Formula  Symmetry  System  Method  Remark  Vacuum work function [eV]  experiment
MgZr3Co2(110) surface  #123  8.6 Å thin film  DFT (r2SCAN)  doubtful  3.7  -
Sc2ZrN2(11-20) surface  #166  9.6 Å thin film  r²SCAN+SOC  -  3.0  -
Sc2MnRh3(100) surface  #65  6.5 Å thin film  DFT (LDA)  -  4.2  -
Sc2SbS(001) surface  #62  6.5 Å thin film  DFT (r2SCAN)  -  2.2  -
Ti5Pd3(110) surface  #123  10.2 Å thin film  hybrid DFT (HSE06)  -  4.1  -
SrCa2Cu9(100) surface  #12  12.6 Å thin film  HISS  -  3.2  -
Ag2Sn3Se8  C2/m  (100) surface, 12.5 Å film  N12  -  5.4  -
Sr2PdNiAs4(110) surface  #38  7.8 Å thin film  vdW-DF3-opt2  -  3.9  -
Mn3N  -  slab model of the (11-20) surface, ca. 8 Å thick, outermost manganese exchanged for rhenium  DFT-PBEsol  -  4.7  -
moly disilicide(001) surface  #62  8.4 Å thin film  HISS  -  3.7  MoSi2 (I4/mmm): work function = 4.73 eV
KIrS2  R-3m  (11-20) surface, 5.6 Å film  HSEsol  -  3.9  -
YAuCuSi2  -  slab model of the (100) surface, ca. 10 Å thick, outermost gold exchanged for palladium  vdW-DF3-opt2  -  4.5  -
Ce2Si7  Cmmm  (110) surface, 5.7 Å film  DFT (r2SCAN)  -  3.9  -
Ti3TaAl2C2(11-20) surface  #156  6.1 Å thin film  DFT (r2SCAN)  -  3.3  -
cubic barium silicide(001) surface  -  15.0 Å thin film  sX-LDA  doubtful: the k-mesh, or the interpolation on it, may be too coarse  3.3  -
ordered Ba0.5Ca0.5Ni2Ge(11-20) surface  #187  6.1 Å thin film  HSE12s  -  3.0  -
Y3PBi2  P-3m1  (10-10) surface, 14.6 Å film  DFT-PBEsol  -  3.5  -
Ru2Al3(110) surface  #139  8.7 Å thin film  hybrid DFT (HSE06)  -  4.6  -
Mg2LaZn4(100) surface  #139  6.9 Å thin film  BEEF-vdW  -  4.2  -
CrPdP(10-10) surface  #189  21.9 Å thin film  hybrid DFT (HSE06)  -  4.4  -
Mn2Ga2Ge(10-10) surface  #164  3.5 Å thin film  hybrid DFT (HSE06)  -  4.3  -
SrMgGa4(11-20) surface  #187  4.4 Å thin film  hybrid DFT (HSE06)  -  3.7  -
NbRh  -  slab model of the (001) surface, ca. 11 Å thick, outermost niobium exchanged for tantalum  DFT-PBEsol  -  4.6  -
MgInBi  F-43m  (110) surface, 12.4 Å film  SG4  doubtful  3.8  -
In5Sn(10-10) surface  #155  6.6 Å thin film  DFT (r2SCAN)  -  4.1  -
Ta3C2  R-3m  (11-20) surface, 6.2 Å film  hybrid DFT (HSE06)  -  3.6  -
TiTa5  P21/m  (001) surface, 16.0 Å film  DFT (r2SCAN)  -  3.9  -
CoNi2  -  slab model of the (0001) surface, approximately 12 Å thick, {111} in cubic notation, with copper replacing the outermost nickel  PBEsol+SOC  -  5.1  -
WRu3Al2  -  (110) film, about 8 Å thick ({110} on the underlying cubic axes), with Cu for the outermost Al  DFT-PBEsol  -  4.9  -
molybdenum dinitride(11-20) surface  #187  5.8 Å thin film  DFT (r2SCAN)  -  3.3  -
PtPd3Au2(101) surface  #123  13.6 Å thin film  r²SCAN+SOC  -  5.1  -
Ba4Mg5Y  P4/mmm  (110) surface, 11.6 Å film  optB88-vdW  -  1.3  -